Calculated properties

Ac2CdOsO8 (space group P-1) by r²SCAN → electron effective mass mn* (density of states) 3.7 m₀, NC (300 K) 1.8e+20 cm⁻³, energy separation to the next conduction band 0.22 eV, valence-band hole effective mass 2.3 m₀, density-of-states mass md* for holes 5.0 m₀, 300 K effective density of valence-band states NV 2.8e+20 cm⁻³
skutterudite Sn₃Ir₂Te₃ (space group #148) by r²SCAN+rVV10 → electron effective mass mn* (density of states) 0.58 m₀, NC (300 K) 1.1e+19 cm⁻³, energy separation to the next conduction band 0.00 eV, valence-band hole effective mass 0.14 m₀, density-of-states mass md* for holes 0.13 m₀, 300 K effective density of valence-band states NV 1.1e+18 cm⁻³
Ba₄CuIr₂O₉ (space group #1) by r²SCAN → electron effective mass mn* (density of states) 7.9 m₀, NC (300 K) 5.6e+20 cm⁻³, ΔE to next CB (same spin) 0.00 eV, valence-band hole effective mass 12 m₀, density-of-states mass md* for holes 7.1 m₀, 300 K effective density of valence-band states NV 4.7e+20 cm⁻³
dysprosium(III) formate (space group #160) by r²SCAN → electron effective mass mn* (density of states) 2.1 m₀, NC (300 K) 7.5e+19 cm⁻³, energy separation to the next conduction band 0.00 eV, valence-band hole effective mass 2.1 m₀, density-of-states mass md* for holes 12 m₀, 300 K effective density of valence-band states NV 1.1e+21 cm⁻³
C7H12Cl3NO4S (space group P-1) by r²SCAN+rVV10 → electron effective mass mn* (density of states) 4.2 m₀, NC (300 K) 2.2e+20 cm⁻³, energy separation to the next conduction band 0.03 eV, valence-band hole effective mass 13 m₀, density-of-states mass md* for holes 8.1 m₀, 300 K effective density of valence-band states NV 5.8e+20 cm⁻³
Li8Bi2PdO10 (space group C2/m) by r²SCAN → electron effective mass mn* (density of states) 0.97 m₀, NC (300 K) 2.4e+19 cm⁻³, energy separation to the next conduction band 0.29 eV, valence-band hole effective mass 16 m₀, density-of-states mass md* for holes 15 m₀, 300 K effective density of valence-band states NV 1.5e+21 cm⁻³
AgGeF₅ (space group #15) by r²SCAN → electron effective mass mn* (density of states) 0.55 m₀, NC (300 K) 1e+19 cm⁻³, energy separation to the next conduction band 3.52 eV, valence-band hole effective mass 27 m₀, density-of-states mass md* for holes 28 m₀, 300 K effective density of valence-band states NV 3.7e+21 cm⁻³
Na₂MgPuCl₈ (space group #10) by r²SCAN+rVV10 → electron effective mass mn* (density of states) 9.9 m₀, NC (300 K) 7.8e+20 cm⁻³, ΔE to next CB (same spin) 0.05 eV, energy separation to the opposite-spin conduction band minimum 1.11 eV, valence-band hole effective mass 19 m₀, density-of-states mass md* for holes 10 m₀